First-principles data

Crystal  Space group  System  Method  Remark  Result
gaseous CH2Cl2  -  name: dichloromethane  binary-encounter-Bethe (BEB) theory on G0W0 levels//ωB97X-D3(BJ)  this method missed its lab check  maximum total electron-impact ionization cross section 9.50 Å²
Cl on O's site in amorphous InGaZnO4 (cooled at 270 K/ps)  -  at an O site originally bonded to Ga at 1.84 Å, Zn at 2.05 Å, In at 2.14 Å, Zn at 2.18 Å  DD-PBE0  a learned potential made the glass; not checked against measurements; one site in one model; includes a lasting rearrangement of the glass  reaction energy ΔE for V_O (charge 0) + ½Cl2 → filled site (charge +1) with EF at the conduction band minimum (negative if favourable) -1.47 eV; reaction energy ΔE for V_O (charge +2) + ½Cl2 → filled site (charge +1) with EF at the conduction band minimum (negative if favourable) -3.44 eV
SiO2(101) (α-cristobalite, 4.9 single silanols/nm²)  -  band of the Si-O stretch of OH bonded to Hf and Si (one mode per cell) at the reacting site before the step O-HfCl2(OH)* + H2O → O-HfCl(OH)2* + HCl (earlier: HfCl4 binds at O-H and loses Cl as HCl, then H2O replaces the grafted group's Cl with OH, releasing HCl), 1.6 nm² cell  rev-vdW-DF2  -  ⟨d⟩ of the stretching bonds 1.689 Å
free-standing (112) slab of tetragonal (P42/nmc) Hf0.5Zr0.5O2 with 8 cation layers  -  indexed on a 3.6 × 3.6 × 5.2 Å cell, Hf and Zr in alternate planes, with 1 × (O replaced by 2 F) on each face per 37 Å² cell  r2SCAN+rVV10  not checked against measurements; it may have no barrier to the lower form; only metastable  mean bond length of F bound to 1 cation (at the face with the higher vacuum level) 1.92 Å; mean Bader charge of F bound to 1 cation (at the face with the higher vacuum level) -0.70 e; mean d(M–O_3c) on the higher-E_vac face 2.09 Å; ⟨q_Bader⟩ of O bound to 3 cations at the higher-E_vac surface -1.30 e
amorphous oxide of Ga and Zn in the atomic ratio 2:1  -  O atom (bonded to 1 Ga and 2 Zn; 2.83 Å from the defect) at an O vacancy (charge +2; the missing O was bonded to 2 Ga and 1 Zn; nearest metals Zn at 1.9 Å, Ga at 1.9 Å, Ga at 3.0 Å, Zn at 3.3 Å and Ga at 3.5 Å)  r2SCAN  such values missed their lab check; a learned potential made the glass  ¹⁷O C_Q 5.52 MHz; asymmetry ηQ of the quadrupole coupling tensor 0.06
nitrogen-substituted HfO2 in the antipolar orthorhombic Pbca structure (3.12% of anion sites substituted, compensating vacancies on 1.56% of oxygen sites)  -  clamped to the polar phase's (001) plane at 0% biaxial strain, in its own lowest orientation, Hf32O61N2 cell  HSE06 on r2SCAN+rVV10 geometries  not checked against measurements  calculated energy gap (counting any defect levels) 4.70 eV
zincite (ZnO)  -  lithium-sodium pair (LiZn–NaZn), in its lowest form at each charge  DD-r2SCAN  the pair may not be bound; its two charges lie on unlike sites or axes; not checked against measurements  transition level ε(-1/-2) measured from the VBM 1.59 eV; shift per unit pressure of the (-1/-2) defect level measured from the valence band edge, ET − EV -9 meV/GPa; shift per unit pressure of the (-1/-2) trap depth measured from the conduction band edge, EC − ET 25 meV/GPa
Langmuir–Hinshelwood step Rh(acac)3* + O* → Rh(acac)2* + CH3C(O)2CHC(CH3)O* over Rh(100)  -  acac: acetylacetonate  harmonic transition-state theory on r2SCAN+rVV10//rev-vdW-DF2  the same calculation in rev-vdW-DF2 missed its lab check on barriers; the path may rise further; only an estimate, as no saddle converged  200 °C forward rate constant per site at unit coverages, log10(k/s⁻¹) 3.3; 300 °C forward rate constant per site at unit coverages, log10(k/s⁻¹) 4.9; 400 °C forward rate constant per site at unit coverages, log10(k/s⁻¹) 6.1; lg(k_rev/s⁻¹) at 300 °C, site-normalised, unit coverages -6.7
cubic InP  F-43m, #216  cadmium-silicon pair (CdIn–SiIn), in its lowest form at each charge  HSE06  -  hydrostatic strain-induced shift in formation energy for charge state q = 0 at ΔV/V = -1.5% -116 meV; hydrostatic strain-induced shift in formation energy for charge state q = 0 at ΔV/V = +1.5% 110 meV; formation energy shift for q = 0 under -2% in-plane biaxial strain on (001), energetically preferred orientation -154 meV; formation energy shift for q = 0 under +2% in-plane biaxial strain on (001), energetically preferred orientation 119 meV; ΔE_form (-1% strain, uniaxial stress ∥ [110], q = 0, most stable orientation) -37 meV; ΔE_form (+1% strain, uniaxial stress ∥ [110], q = 0, most stable orientation) 28 meV
α-Al2O3  R-3c  N on O's site next to interstitial Cu, charge +2, spin 1, about C1 symmetry, nucleus: Al with 5 O at 1.83 to 1.99 Å and 1 N at 2.03 Å, 3.65 Å from the atom with the most spin  DD-PBE0 on HSE06 geometries  -  ²⁷Al CQ -3.70 MHz; net unpaired spin inside the atomic Voronoi polyhedron 0.012 electrons
Ni3Si  Pm-3m, #221  silver diffusion by exchange with a vacancy, on Ni's site, paired with a vacancy of Ni  RPBE on r2SCAN geometries  the same calculation in r2SCAN missed its lab check; an upper bound  Q at fixed vacancy concentration 0.75 eV
monoclinic HfO2  -  magnesium-copper pair (Mg_Hf–Cu_i), charge 0, spin 1/2, about C1 symmetry, nucleus: O with 1 Cu at 1.90 Å, 2 Hf at 2.08 to 2.16 Å and 1 Mg at 2.27 Å, 1.9 Å from the atom with the most spin  HSE06  -  ¹⁷O hyperfine coupling (Axx + Ayy + Azz)/3 -34.9 MHz; electron–nuclear dipolar coupling constant T for ¹⁷O (A∥ = A_iso + 2T) -16.1 MHz; ¹⁷O CQ -3.41 MHz; asymmetry of the EFG tensor 0.13; net unpaired spin inside the atomic Voronoi polyhedron 0.089 electrons; PAW-sphere s spin population of the atom 0.005 electrons
Ga vacancy with added H near the interface of amorphous SiO2 on β-Ga2O3(-201)  -  2.5 Å into the β-Ga2O3 from interface 1  HSE06  one site in one model; a metastable level; this method missed its lab check  (-1/-2) charge transition level above the VBM of β-Ga2O3 1.89 eV
Sr-Si co-doped h-BN-like AlN (4.17% Sr, 4.17% Si of cation sites), constrained to be planar  -  stress-free, one quasi-random Al44Sr2Si2N48 cell  HSE06 on r2SCAN+rVV10 geometries  this method missed its lab check  calculated energy gap (counting any defect levels) 4.18 eV
missing O atom near the interface of amorphous HfO2 with amorphous SiO2, atomistic model 2  -  5.4 Å into the amorphous HfO2 from interface 1, total charge 0, reaction: among the atoms of the O vacancy + H2, a step that breaks Hf-H, Hf-H, Hf-H and Hf-O and forms Hf-H, Hf-H, Hf-O, Hf-H and Hf-O  HSE06  one path at one site in one model; a more direct path may be much lower; not checked against measurements  transition-state energy relative to the isolated neutral site and gas-phase H2 -0.34 eV
gas-phase oxidative addition Rh(C2H4)2(acac) + H2S -> RhH(C2H4)2(acac)(SH) (acac = acetylacetonate)  -  acac: acetylacetonate  PBE0-D3(BJ)//ωB97X-D3(BJ)  the same calculation in ωB97M-V missed its lab check on transition metals' reaction enthalpies  reaction enthalpy ΔHr (298 K) 15.3 kJ mol⁻¹
gaseous Sb(NHMe)3  -  name: tris(methylamido)antimony  binary-encounter-Bethe (BEB) theory on Hartree-Fock orbitals with an ωB97M-V threshold  not checked against measurements  energy of the electron-impact ionisation cross-section maximum 73 eV
Ge4SeS3  P-1, #2  boron at an interstitial site (B_i), an ordered alloy  r2SCAN+rVV10  the spin is unsure; a lower state may be missing; this charge state isn't settled  B local moment for q = +2 (PAW sphere) 0.05 μB; B local moment for q = -2 (PAW sphere) 0.09 μB
aqueous-phase hydrolysis of the Si-O linkage by water in the Si(OSiH3)(OH)2-OSiH3 cluster representing SiO2  -  no further explicit waters, etchant at 1 mol/L, associative path  ωB97M-V/C-PCM//B3LYP-D4  this method missed its lab check; the change with temperature is unreliable  common logarithm of the transition-state theory (TST) rate per bond per second in pure water at 80 °C -9.0; common logarithm of the transition-state theory (TST) rate per bond per second in pure water at 160 °C -6.0
ML GeTe (structure type: SnS)  -  in a form with the cell's two metals shifted opposite ways, on the polar form's lattice  r2SCAN  not checked against measurements; the gap closes, so it's sensitive to the k-mesh  energy referenced to the polar state 149.83 meV per 4-atom cell
the product complex of the gas-phase protolysis Hf(CH3O)3F + HF → Hf(CH3O)2F2 + CH3OH  -  singlet  PBE0-D3(BJ)//ωB97X-D3(BJ)  not checked against measurements  ΔH(298 K) relative to separated reactants -103.3 kJ mol⁻¹
β-phase Si3N4 (0001) surface with areal densities of 6.0 NH2/nm² and 6.0 NH/nm²  -  band of the antisymmetric Ru-C stretch of CH bonded to two C and Ru (mixed with the skeletal bend at CH bonded to two C and Ru; one mode per cell) at the reacting site after the step Ru(chd)(CO)3 → Ru(chd)(CO)2* + CO (chd = 1,3-cyclohexadiene), 1.5 nm² cell  r2SCAN+rVV10  not checked against measurements; the product may have lower forms  IR intensity per cell with the field normal to the surface 0.1 km/mol
acid hydrolysis of the Si–O bond in Si(OH)3-OTi(OH)3 (titanium silicate cluster model) with H3O⁺ in aqueous solution  -  3 further explicit waters, etchant at 1 mol/L, associative path  ωB97M-V/SMD//B3LYP-D4  this method missed its lab check; includes the metal's uptake of water; the metal may hold too few waters; forms with a further bridge, which can be much lower, were left out  electronic complexation energy (reactant complex minus separated reactants) -97.6 kJ mol⁻¹; electronic energy ΔE of transition state 1 (hydrogen transfer and Si–O bond formation) referenced to the free reactants -42.5 kJ mol⁻¹; E_elec rel. to isolated reactants (INT, adduct) -62.9 kJ mol⁻¹; Eel(TS2, Si–O cleavage) − Eel(separated reactants) -48.0 kJ mol⁻¹; E_elec(PC) rel. to isolated reactants -70.9 kJ mol⁻¹
gaseous Co(acac)(CO)  -  name: (acetylacetonato)(carbonyl)cobalt  G0W0@ωB97X-D3(BJ)//ωB97X-D3(BJ)  not checked against measurements  binding energy of occupied level 7 counted down from the HOMO, degenerate levels counted once 9.3 eV; binding energy of occupied level 8 counted down from the HOMO, degenerate levels counted once 9.3 eV; binding energy of occupied level 9 counted down from the HOMO, degenerate levels counted once 9.7 eV; binding energy of occupied level 10 counted down from the HOMO, degenerate levels counted once 10.0 eV; binding energy of occupied level 11 counted down from the HOMO, degenerate levels counted once 10.2 eV; binding energy of occupied level 12 counted down from the HOMO, degenerate levels counted once 10.7 eV